| Crystal | Theory | Remark | Result |
|---|---|---|---|
| AuSn(101̄0)/Cu₂HgGeS₄(001) interface | r²SCAN+rVV10 with HSE06 band edges | this method failed a lab check: a barrier's change between two metals on one substrate | E_c − E_F at the interface -0.09 eV; E_F − E_v at the interface 1.18 eV |
| ThGe(100)/NaAlF₄(010) interface | r²SCAN+rVV10 with HSE06 band edges | this method failed a lab check: a barrier's change between two metals on one substrate | E_c − E_F at the interface 2.37 eV; E_F − E_v at the interface 6.92 eV |
| C2/c Cu6Sn5(100) on I41/amd TiO2(101) | r²SCAN+rVV10 with HSE06 band edges | this method failed a lab check: a barrier's change between two metals on one substrate | E_c − E_F at the interface 0.23 eV; E_F − E_v at the interface 3.36 eV |
| P-6m2 NbN(10-12) on Fm-3m NiO(100) | r²SCAN+rVV10 with HSE06 band edges | this method failed a lab check: a barrier's change between two metals on one substrate | E_c − E_F at the interface 2.58 eV; E_F − E_v at the interface 2.05 eV |
| Ta₂GaC(0001)/SnNb₂O₆(100) interface | r²SCAN+rVV10 with HSE06 band edges | this method failed a lab check: a barrier's change between two metals on one substrate | E_c − E_F at the interface 0.32 eV; E_F − E_v at the interface 2.16 eV |
| TaN(101̄0) [P6̄m2]/tetragonal GeO₂(100) interface | r²SCAN+rVV10 with HSE06 band edges | this method failed a lab check: a barrier's change between two metals on one substrate | E_c − E_F at the interface 0.90 eV; E_F − E_v at the interface 2.85 eV |
| Pd(111) on top of BiOCl(001) (matlockite structure) | r²SCAN+rVV10 with HSE06 band edges | - | E_c − E_F at the interface 0.24 eV |
| single-layer ZrSe₃/Mg(101̄0) interface | r²SCAN+rVV10 with HSE06 band edges | the sheet didn't stay whole; this method failed a lab check: a barrier's change between two contacts, against spectra | E_c − E_F at the interface 0.206 eV; E_F − E_v at the interface 1.018 eV |
| P4/mbm Ta3B2(111) on P42/mnm MnO2(100) | r²SCAN+rVV10 with HSE06 band edges | this method failed a lab check: a barrier's change between two metals on one substrate | E_c − E_F at the interface 0.17 eV; E_F − E_v at the interface 1.60 eV |
| Er5Si3 on Si(111), with segregated B | r²SCAN with HSE06 band edges | this method failed its lab check; 4f levels left out | E_c − E_F at the interface 0.21 eV; E_F − E_v at the interface 0.91 eV |
| TaN(101̄1) [P6̄m2]/GeS(100) interface | r²SCAN+rVV10 with HSE06 band edges | this method failed a lab check: a barrier's change between two metals on one substrate | E_c − E_F at the interface 0.20 eV; E_F − E_v at the interface 1.49 eV |
| GaN(101̄0)/VPt₃ interface | r²SCAN with HSE06 band edges | this method failed its lab check | E_c − E_F at the interface 0.72 eV; E_F − E_v at the interface 2.43 eV |
| Y₄C₅(010)/InGaSb₂(100) [zincblende (110)] interface | r²SCAN+rVV10 with HSE06 band edges | this method failed a lab check: a barrier's change between two metals on one substrate | E_c − E_F at the interface -0.28 eV; E_F − E_v at the interface 0.39 eV |
| W(110) on MgAl2O4(001) (spinel structure) | r²SCAN+rVV10 with HSE06 band edges | - | E_c − E_F at the interface 3.09 eV |
| single-layer WS₂/ZrSiS interface | r²SCAN+rVV10 with HSE06 band edges | this method failed a lab check: a barrier's change between two contacts, against spectra | E_c − E_F at the interface 1.066 eV; E_F − E_v at the interface 1.00 eV |
| V₂B₃(010)/RuGe(100) interface | r²SCAN+rVV10 with HSE06 band edges | this method failed a lab check: a barrier's change between two metals on one substrate | E_c − E_F at the interface 0.35 eV; E_F − E_v at the interface 0.20 eV |